{"compound": "1T-GeS2", "method": "MPB, on r2SCAN with the gap of HSE06", "remark": "the shortest wavelength that was tried", "shortest anomalous-dispersion wavelength λ_min of a waveguide [nm]": 936}
{"compound": "NaSiB6", "space_group": "Cmce", "method": "MPB, on r2SCAN+rVV10 with the gap of HSE06", "shortest anomalous-dispersion wavelength λ_min of a waveguide [nm]": 563}
{"compound": "LiLuTi2O6", "space_group": "Pmc21", "method": "MPB, on r2SCAN with the gap of HSE06", "shortest anomalous-dispersion wavelength λ_min of a waveguide [nm]": 612}
{"compound": "MgBe7Te8", "space_group": "F-43m", "method": "MPB, on r2SCAN+rVV10 with the gap of HSE06", "shortest anomalous-dispersion wavelength λ_min of a waveguide [nm]": 638}
{"compound": "AlSiSe3", "space_group": "P-31m", "method": "MPB, on r2SCAN+rVV10 with the gap of HSE06", "shortest anomalous-dispersion wavelength λ_min of a waveguide [nm]": 662}
{"compound": "CuSi2N3", "space_group": "Cmc21", "system": "gap: G0W0", "method": "MPB, on r2SCAN+rVV10 with the gap of G0W0 from r2SCAN", "shortest anomalous-dispersion wavelength λ_min of a waveguide [nm]": 604}
{"compound": "BeSn(BO3)2", "space_group": "R-3", "method": "MPB, on r2SCAN with the gap of HSE06", "shortest anomalous-dispersion wavelength λ_min of a waveguide [nm]": 529}
{"compound": "Li2Mg2S3", "space_group": "R-3m", "method": "MPB, on r2SCAN with the gap of HSE06", "shortest anomalous-dispersion wavelength λ_min of a waveguide [nm]": 629}
{"compound": "Be5Si2N6", "space_group": "C2", "method": "MPB, on r2SCAN with the gap of HSE06", "shortest anomalous-dispersion wavelength λ_min of a waveguide [nm]": 473}
{"compound": "SnGeSiO6", "space_group": "P312", "method": "MPB, on r2SCAN with the gap of HSE06", "shortest anomalous-dispersion wavelength λ_min of a waveguide [nm]": 550}
{"compound": "ZrSiO4", "space_group": "I41/amd", "system": "gap: G0W0", "method": "MPB, on r2SCAN with the gap of G0W0 from r2SCAN", "shortest anomalous-dispersion wavelength λ_min of a waveguide [nm]": 507}
{"compound": "CuN3", "space_group": "I41/amd", "method": "MPB, on r2SCAN+rVV10 with the gap of HSE06", "shortest anomalous-dispersion wavelength λ_min of a waveguide [nm]": 820}
{"compound": "AlSiSe", "space_group": "R-3m", "system": "gap: G0W0", "method": "MPB, on r2SCAN+D4 with the gap of G0W0 from r2SCAN", "shortest anomalous-dispersion wavelength λ_min of a waveguide [nm]": 679}
{"compound": "HgS", "space_group": "Pnma", "method": "r2SCAN+D4 with the gap of HSE06", "shortest anomalous-dispersion wavelength λ_min of a waveguide [nm]": 1629}
{"compound": "MgBe3SiN4", "space_group": "P42/m", "method": "MPB, on r2SCAN with the gap of HSE06", "shortest anomalous-dispersion wavelength λ_min of a waveguide [nm]": 516}
{"compound": "Be2Si3CN4", "space_group": "C2", "method": "MPB, on r2SCAN with the gap of HSE06", "shortest anomalous-dispersion wavelength λ_min of a waveguide [nm]": 492}
{"compound": "Ga3Al6Sb5As4", "space_group": "Imm2", "method": "MPB, on r2SCAN+rVV10 with the gap of HSE06", "remark": "the shortest wavelength that was tried", "shortest anomalous-dispersion wavelength λ_min of a waveguide [nm]": 1460}
{"compound": "Be2Ga4Sn2SiO14", "space_group": "P1", "method": "MPB, on r2SCAN with the gap of HSE06", "shortest anomalous-dispersion wavelength λ_min of a waveguide [nm]": 561}
{"compound": "Be7C2N2", "space_group": "Fd-3m", "method": "MPB, on r2SCAN with the gap of HSE06", "shortest anomalous-dispersion wavelength λ_min of a waveguide [nm]": 596}
{"compound": "B2CN2", "space_group": "Pmn21", "method": "MPB, on r2SCAN with the gap of HSE06", "shortest anomalous-dispersion wavelength λ_min of a waveguide [nm]": 382}
{"compound": "LiInS2", "space_group": "R-3m", "method": "MPB, on r2SCAN with the gap of HSE06", "shortest anomalous-dispersion wavelength λ_min of a waveguide [nm]": 656}